Formula & Case & Theory & Remark & Result \\
\hline
a Pt vacancy in a stack of monoclinic HfO2(010) between Pt(111) electrodes & in the electrode's outer plane at interface 1, at a site bonded to 1 O + 9 Pt, 9.4×10¹³ per cm² & LAK & one site in one model; run without spin; not checked against measurements & formation energy at the electrode's Fermi level (against fcc Pt) 0.70 eV \\
interstitial O in a heterostructure of amorphous HfO$_{2}$ between Ti$_{3}$AlC(001) electrodes & 1.2 Å from the outermost atomic plane of the electrode at interface 1, 7.2×10¹³ cm⁻² & r2SCAN & one site in one model; not checked against measurements & defect formation energy, E$_{F}$ set by the metal electrode, μ from the total energy of the O$_{2}$ molecule -4.92 eV \\